Computed values

CaCd3F8 in Pm-3m by BEEF-vdW → energy of mixing from CaF2 and CdF2 in the Fm-3m structure 0.988 meV/atom
Ca3CdF8 in Pm-3m by PET-OMAD-S (machine-learned potential) → energy of mixing from CaF2 and CdF2 in the Fm-3m structure 0.975 meV/atom